First-principles data

r2SCAN with semicore states run on amorphous InGaZnO4 with a low mass density of 5.53 g cm⁻³, O atom (bonded to 2 Ga and 1 Zn at 1.80 to 2.03 Å), quenched sample no. 1, free of defects (remark: such values missed their lab check; a learned potential made the glass) finished: C_Q(¹⁷O) = 4.63 MHz